Crystal & Space group & Theory & E_f [eV per atom] \\
\hline
CaMo₂O₇ & #2 & DFT (r2SCAN) & -2.4 \\
NaCl-type neptunium monotelluride & - & DFT (r2SCAN) & -1.3 \\
LiTbO₂ & #166 & DFT (r2SCAN) & -3.1 \\
SmZnGe & #194 & DFT (PBE) & -0.7 \\